bare W(110), reaction C8H17S* + H2O → OctSH + OH* at a full inhibitor layer of 1-octanethiol (bound by OctSH → C8H17S* + ½ H2; 6.1 per nm²), 1.48 nm² cell
functional: r2SCAN+rVV10
H-S distance at the transition state (a bond that the reaction forms): 1.57 Å
O-H distance at the transition state (a bond that the reaction breaks): 1.31 Å
S-W distance at the transition state (a bond that the reaction breaks, shortest of 3): 2.54 Å
S-W distance at the transition state (a bond that the reaction breaks, longest of 3): 3.17 Å
lower bound on the transition state's imaginary frequency: 923 cm-1
zero-point correction to the transition-state energy (relative to the separated reactants): -0.06 eV

native cobalt oxide, modelled as wurtzite CoO(0001) with 5.7 bridging OH/nm², reaction C4H9S* + H2O → BuSH + OH* at a full inhibitor layer of butanethiol (bound by BuSH + OH* → C4H9S* + H2O; 5.7 per nm²), cell footprint 1.40 nm²
functional: r2SCAN+rVV10
H-S distance at the transition state (a bond that the reaction forms): 1.48 Å
O-Co distance at the transition state (a bond that the reaction forms): 1.97 Å
O-H distance at the transition state (a bond that the reaction breaks): 1.40 Å
S-Co distance at the transition state (a bond that the reaction breaks, shorter of two): 2.36 Å
S-Co distance at the transition state (a bond that the reaction breaks, longer of two): 3.55 Å
lower bound on the transition state's imaginary frequency: 383 cm-1